First-principles data

Crystal & System & Theory & Remark & ΔE$_B$(Zr 3d5/2) relative to the substrate line [eV] \\
\hline
hydroxylated monoclinic ZrO$_2$ ($\bar{1}$11) facet with 4.5 μ-OH groups per nm² & surface Zr atom (bonded to 6 O, and to F of the adsorbate; 1.6 Å below the adsorbate-free surface's top heavy atom; one of 2 alike) beside intact adsorbed HfF4, coverage 0.75 × 10¹⁴ cm⁻² & PBEsol ΔSCF on r2SCAN+rVV10 geometries & its lab check passed, but had no case like this; a bond of the surface opens; less sure for a transition metal in a compound & 0.10 \\